Fe₅Ir [P4/mmm] by HSE06 hybrid DFT -> DOS near E_F (about ±0.2 eV) 0.371 states/eV per atom, spin polarization around the Fermi energy -40.72 %, maximum local spin moment 3.323 μ_B
In₂VO₅ [Cmcm], (010)-oriented surface, 10.7 Å thin film by r2SCAN meta-GGA -> specific surface energy 1.02 J m-2